DFT results

According to r2SCAN, a Pt-on-Pd substitution (5-fold site) in Ge₄La₂Pd₃Ti (space group C222) (1 in every 9 substituted) has a density of states N(E) averaged over approximately E_F ± 0.4 eV of 0.455 states/eV per atom.

According to r2SCAN, MoSb₃W (space group Cm) has a density of states N(E) averaged over approximately E_F ± 0.4 eV of 0.443 states/eV per atom and a mixing energy relative to Mo₂Sb₃ and W₂Sb₃ in the C2/m structure of 2.102 meV/atom.

At the PBEsol level, neutral Mg on the Sc site in MgScY₂ (space group P4mm) (32-atom simulation cell) shows a density of states N(E) averaged over approximately E_F ± 0.4 eV of 1.346 states/eV per atom.

According to PBEsol+SOC, the neutral O vacancy (site 5 of 12) in O₄V₂Zn (space group P3m1) (42-atom simulation cell) has a density of states N(E) averaged over approximately E_F ± 0.4 eV of 0.597 states/eV per atom, a total spin magnetic moment of the cell of 23.85 μB, a maximum local spin moment of 1.945 μB and a maximum absolute site-resolved orbital moment m_orb of 0.046 μB.

At the r2SCAN+SOC level, a Si-on-As substitution in molybdenum monoarsenide (MoAs) (space group P3m1) (1 in every 18 substituted) shows a density of states N(E) averaged over approximately E_F ± 0.4 eV of 0.459 states/eV per atom.

According to rVV10, a Na-on-Ta substitution (13-fold site) in SeTa₂ (space group P4/nmm) (1 in every 16 substituted) has a density of states N(E) averaged over approximately E_F ± 0.4 eV of 0.486 states/eV per atom.

At the vdW-DF-C09 level, a Cu-on-Co substitution (6-fold site) in Al₅Co₂ (space group P6₃/mmc) (1 in every 8 substituted) shows a density of states N(E) averaged over approximately E_F ± 0.4 eV of 0.305 states/eV per atom.

At the WC level, CoCuMn₂Se₄ (space group P-42m) (remark: doubtful) shows a density of states N(E) averaged over approximately E_F ± 0.4 eV of 0.586 states/eV per atom, a degree of spin polarisation around E_F of 53.27 %, a maximum local spin moment of 3.450 μB, a magnetocrystalline anisotropy energy (MAE, easy axis positive) of 0.082 meV/atom, a magnetocrystalline anisotropy energy per unit volume (positive values favor an easy axis) of 0.622 MJ/m³ and an orbital moment m_orb of the most strongly magnetic element of 0.020 μB.

At the PBEsol level, a Sb-on-As substitution (4-fold site) in As₃Ir₄La₂Mn (space group C222) (1 in every 9 substituted) (remark: not the ground state; doubtful: it relaxed to a cell whose proportions differ from the given one's by over 8%) shows a density of states N(E) averaged over approximately E_F ± 0.4 eV of 0.599 states/eV per atom, a degree of spin polarisation around E_F of -4.91 %, a total spin magnetic moment of the cell of 10.31 μB and a maximum local spin moment of 3.281 μB.

According to r2SCAN-L, an In-on-Al substitution in AlCr₃ (space group Pm-3n) (x_In = 25%) has a density of states N(E) averaged over approximately E_F ± 0.4 eV of 0.762 states/eV per atom.

According to BEEF-vdW, a neutral N interstitial defect in Ba₂Ge₄Rh₅ (space group Fmmm) (33-atom simulation cell) has a density of states N(E) averaged over approximately E_F ± 0.4 eV of 0.398 states/eV per atom.

At the r2SCAN level, the neutral Sn vacancy (next to 1 Co and 8 Sn) in CoSn₈ (space group P31m) (27-atom simulation cell) shows a density of states N(E) averaged over approximately E_F ± 0.4 eV of 0.536 states/eV per atom.

At the r2SCAN level, Ge₂IrNi (space group Pmc2₁) shows a density of states N(E) averaged over approximately E_F ± 0.4 eV of 0.301 states/eV per atom.

According to HSE06, a Eu-on-Ba substitution in BaIn₄Zn (space group P2₁/m) (1 in every 4 substituted) has a density of states N(E) averaged over approximately E_F ± 0.4 eV of 0.358 states/eV per atom, a degree of spin polarisation around E_F of 0.44 %, a total spin magnetic moment of the cell of 7.069 μB and a maximum local spin moment of 7.020 μB.

According to BEEF-vdW, a neutral H interstitial defect in Mo₂V (space group I4/mmm) (27-atom simulation cell) has a density of states N(E) averaged over approximately E_F ± 0.4 eV of 0.579 states/eV per atom.

At the PBEsol level, the neutral Cs vacancy in Cs₂F₆NaW (space group Fm-3m) (30-atom simulation cell) (remark: doubtful: the average over energy may be far from the value at the Fermi level itself, and can even change the other way) shows a density of states N(E) averaged over approximately E_F ± 0.4 eV of 0.865 states/eV per atom.

At the HISS level, BaPSc (space group P4/nmm) shows a density of states N(E) averaged over approximately E_F ± 0.4 eV of 0.482 states/eV per atom.

At the r2SCAN+rVV10 level, the neutral Ti vacancy in CoTi₂W (space group P4/mmm) (32-atom simulation cell) shows a density of states N(E) averaged over approximately E_F ± 0.4 eV of 0.777 states/eV per atom, a degree of spin polarisation around E_F of 10.94 % and a maximum local spin moment of 1.230 μB.

At the rVV10 level, AsGe₃LaRh₆ (space group P-6m2) shows a density of states N(E) averaged over approximately E_F ± 0.4 eV of 0.407 states/eV per atom.

At the r2SCAN-L level, a Cd-on-Ti substitution in L12 titanium trialuminide (x_Cd = 11.1%) shows a density of states N(E) averaged over approximately E_F ± 0.4 eV of 0.489 states/eV per atom.

According to HSE06, GaHf₂N (space group P6₃/mmc) has a density of states N(E) averaged over approximately E_F ± 0.4 eV of 0.253 states/eV per atom.

According to r2SCAN+D3(BJ), an In-on-Pd substitution (next to 4 Ag and 8 Pd) in AgPd₄ (space group C2/m) (1 in every 28 substituted) has a density of states N(E) averaged over approximately E_F ± 0.4 eV of 1.244 states/eV per atom.

According to r2SCAN, Al₄CuMn₃ (space group P4/mmm) has a density of states N(E) averaged over approximately E_F ± 0.4 eV of 0.427 states/eV per atom, a degree of spin polarisation around E_F of -22.23 % and a maximum local spin moment of 2.988 μB.

According to PBEsol+U+SOC, a Ta-on-Cm substitution in CmO₂ (space group Fm-3m) (1 in every 8 substituted) (remark: doubtful) has a density of states N(E) averaged over approximately E_F ± 0.4 eV of 0.456 states/eV per atom.

At the TM level, a Zr-on-Hf substitution in C₇Hf₂Ta₂V₃ (space group R-3m) (x_Zr = 16.7%) shows a density of states N(E) averaged over approximately E_F ± 0.4 eV of 0.421 states/eV per atom.

At the HSE06 level, S₃ScZr (space group P-6c2) shows a density of states N(E) averaged over approximately E_F ± 0.4 eV of 0.208 states/eV per atom.

At the r2SCAN level, a Cr-on-Ir substitution in rutile iridium oxide (1 in every 8 substituted) shows a density of states N(E) averaged over approximately E_F ± 0.4 eV of 0.407 states/eV per atom, a degree of spin polarisation around E_F of 3.44 %, a total spin magnetic moment of the cell of 0.432 μB and a maximum local spin moment of 2.594 μB.

According to r2SCAN, AlGa₃Pt₂Sc₂ (space group Cm) has a density of states N(E) averaged over approximately E_F ± 0.4 eV of 0.362 states/eV per atom.

At the r2SCAN level, the neutral Bi vacancy (site 1 of 2) in Bi₅La₈Si (space group I-4) (28-atom simulation cell) shows a density of states N(E) averaged over approximately E_F ± 0.4 eV of 0.957 states/eV per atom.

At the HSE06 level, MoSiGe (space group I4mm) shows a density of states N(E) averaged over approximately E_F ± 0.4 eV of 0.074 states/eV per atom.

According to r2SCAN, a Zr-on-Sc substitution in scandium digermanide (ScGe₂) (space group C2/c) (1 in every 10 substituted) has a density of states N(E) averaged over approximately E_F ± 0.4 eV of 0.360 states/eV per atom.

At the r2SCAN level, AgPt₃ (space group C2/m) shows a density of states N(E) averaged over approximately E_F ± 0.4 eV of 1.008 states/eV per atom.